DFT results

reaction HI* + F* → HF* + I* on Ru(0001) precovered with 11.8 O per nm², slab area 1.02 × 10⁻¹⁴ cm² per cell / harmonic transition-state theory on RPBE//rev-vdW-DF2 (remark: the barrier may be too low, as DFT didn't follow the whole path; DFT didn't follow the whole path) / 200 °C forward rate constant per site at unit coverages, log10(k/s⁻¹) 8.7 / 300 °C forward rate constant per site at unit coverages, log10(k/s⁻¹) 9.4 / 400 °C forward rate constant per site at unit coverages, log10(k/s⁻¹) 9.8 / log10 of the reverse reaction rate per site in s⁻¹ at unit coverages and 300 °C -2.2